Calculated properties

When Co2PdPt (P4/mmm) is calculated with OFR2, the DOS near EF (about ±0.4 eV) is 1.013 states/eV per atom, the spin polarization around the Fermi energy is -62.74 % and the largest single-site spin moment (m_max) is 1.930 Bohr magnetons. We ran PBE0 on SnHg3ZnTe5 (R3m) and found that its mean atomic volume is 36 Å3/atom. When EuLaPd2Sb2 (P-3m1) is calculated with HSE06, the C13 is 33.27 GPa, the C33 is 82.10 GPa, the C44 is 30.26 GPa, the largest single-site spin moment (m_max) is 6.985 Bohr magnetons, the Poisson's ratio (Voigt–Reuss–Hill average) is 0.313 and the polycrystalline longitudinal sound velocity is 3.694 km s⁻¹. When ReRh2 (Cmcm) is calculated with vdW-DF3-opt1, the mean atomic volume is 14 Å3/atom.